Computed values

r2SCAN+rVV10 predicts that P42/nmc-phase HfO2 whose cation sites are 6.25% Lu and whose O sites are 1.56% vacant, the vacancies compensating the dopant (0% biaxial strain relative to the polar phase's (111) plane, lowest-energy orientation for this phase, one Hf30Lu2O63 SQS cell) has a mean Bader charge on Lu atoms of 2.24 e, a mean Bader charge on Hf atoms of 2.73 e and a mean Bader charge on O atoms of -1.37 e.
r2SCAN+rVV10 predicts that antipolar orthorhombic Pbca Hf0.5Zr0.5O2 with a lutetium cation fraction of 6.25% and a compensating oxygen-vacancy concentration of 1.56% of O sites (-2% biaxial strain relative to the polar phase's (001) plane, lowest-energy orientation for this phase, one Hf15Zr15Lu2O63 SQS cell) has a mean Bader charge on Lu atoms of 2.20 e, a mean Bader charge on Hf atoms of 2.73 e, a mean Bader charge on Zr atoms of 2.69 e and a mean Bader charge on O atoms of -1.36 e.